Computed values

With r2SCAN+rVV10, we obtain for a vacuum-separated HfO2 (100) slab containing 3 cation layers and constructed from the monoclinic structure (space group P21/c) (no adsorbates) (remark: not checked against measurements; it may have no barrier to the lower form; only metastable) a surface stress along the 5.18 Å cell edge (tensile positive) of 2.07 N/m, a surface stress perpendicular to the 5.18 Å cell edge (tensile positive) of -1.55 N/m and a surface shear stress magnitude along the 5.18 Å cell vector of 0.00 N/m. Calculations on a freestanding (100)-oriented tetragonal Hf0.5Zr0.5O2 (P42/nmc) thin film with a thickness of 5 cation layers (3.6 x 3.6 x 5.2 Å reference cell for hkl, interleaved Hf and Zr planes, uncovered surfaces) with r2SCAN+rVV10 (remark: not checked against measurements) yield a surface stress along the 5.18 Å cell edge (tensile positive) of -0.11 N/m, a surface stress perpendicular to the 5.18 Å cell edge (tensile positive) of 7.08 N/m and a surface shear stress magnitude along the 5.18 Å cell vector of 0.02 N/m.